Within ωB97M-V//PBE0-D3(BJ), the gas-phase reaction Mg(OEt)2 + H2O → Mg(OH)(OEt) + EtOH (remark: not checked against measurements) is found to have an enthalpy change of the reaction at 298 K of -0.3 kJ/mol, a ΔG (298 K, 1 bar) of -8 kJ/mol, a ΔG (500 K, 1 bar) of -16 kJ/mol and a ΔG (700 K, 1 bar) of -24 kJ/mol.
NEt3 adsorbed on TiN(111), with a full layer of NH in the places of the next N (coverage 1.08 per nm², intact) was studied in r2SCAN+rVV10 (remark: not checked against measurements; an idealized termination), where its adsorption energy, negative when adsorption is favourable equals -0.59 eV.